Simulation summary

- L12 NbRu3 [Pm-3m]: r²SCAN+rVV10 density of states within about 0.2 eV of the Fermi level 1.040 states/eV per atom, mean Fermi velocity 5.099 10⁵ m/s
- HfTi2Si6 [C222]: AM05 density of states within about 0.2 eV of the Fermi level 0.399 states/eV per atom
- La2InCd intermetallic [P4/mmm]: DFT-PBEsol density of states within about 0.2 eV of the Fermi level 1.132 states/eV per atom, mean Fermi velocity 2.649 10⁵ m/s, shear modulus (Hill average) 17.61 GPa, Young's modulus (Hill average) 47.29 GPa, elastic constant C11 57.28 GPa, elastic constant C12 42.94 GPa
- PdPtNi2GeSi [P4mm], -0.8% strain applied along the [110] axis: DFT-HSE06 density of states within about 0.2 eV of the Fermi level 0.115 states/eV per atom, energy relative to the unstrained cell 0.666 meV/atom, uniaxial stress, positive in tension -2.078 GPa
- Ag2ZnGa [Cmmm]: PBEsol+SOC density of states within about 0.2 eV of the Fermi level 0.275 states/eV per atom, mean Fermi velocity 10.09 10⁵ m/s
- LaZn2Al2 [P4/mmm]: DFT-r2SCAN density of states within about 0.2 eV of the Fermi level 0.266 states/eV per atom, Drude plasma energy (mean over directions) 4.473 eV, Drude plasma energy (in the basal plane) 4.742 eV, Drude plasma energy (along c) 3.878 eV, resistivity times mean free path, ρλ (mean over directions) 19.36 10⁻¹⁶ Ω m², resistivity times mean free path, ρλ (in the basal plane) 17.24 10⁻¹⁶ Ω m²
- LaAuSb (lanthanum gold antimonide) [P6_3mc]: DFT-r2SCAN density of states within about 0.2 eV of the Fermi level 0.457 states/eV per atom, Drude plasma energy (mean over directions) 2.629 eV, Drude plasma energy (in the basal plane) 1.607 eV, Drude plasma energy (along c) 3.947 eV, resistivity times mean free path, ρλ (mean over directions) 30.08 10⁻¹⁶ Ω m², resistivity times mean free path, ρλ (along c) 13.31 10⁻¹⁶ Ω m²
- Pd3Se2 [R32], at 2.5 GPa: DFT-r2SCAN density of states within about 0.2 eV of the Fermi level 0.354 states/eV per atom
- Zr3Zn intermetallic [Pm-3m]: SCAN density of states within about 0.2 eV of the Fermi level 0.873 states/eV per atom
- AgAl4 intermetallic [I4/m]: mBEEF density of states within about 0.2 eV of the Fermi level 0.335 states/eV per atom
- ZrHfMo [I4mm]: r²SCAN+rVV10 density of states within about 0.2 eV of the Fermi level 1.395 states/eV per atom, mean Fermi velocity 3.232 10⁵ m/s
- SrNiZnGa [R3m]: DFT-PBEsol density of states within about 0.2 eV of the Fermi level 0.560 states/eV per atom, mean Fermi velocity 4.397 10⁵ m/s, shear modulus (Hill average) 25.39 GPa, Young's modulus (Hill average) 66.70 GPa, elastic constant C11 136.0 GPa, elastic constant C12 56.46 GPa